DFT results

compound, case, functional, remark, "core-level F 1s binding-energy shift (relative to F bonded to Ta in gaseous TaF5, a mean over 5 such atoms) [eV]", "initial-state part of the F 1s shift (relative to F bonded to Ta in gaseous TaF5, a mean over 5 such atoms) [eV]", "final-state (screening) part of the F 1s shift (relative to F bonded to Ta in gaseous TaF5, a mean over 5 such atoms) [eV]"
bare monoclinic HfO2(-111), "F atom (bonded to Hf of the surface) of reacted TaF5 (split into F4Ta (on Hf and O) and F (on Hf)), coverage 0.76 per nm²", r2SCAN ΔSCF on r2SCAN+rVV10 geometries, not checked against measurements; other products may be lower, -3.91, -2.37, -1.54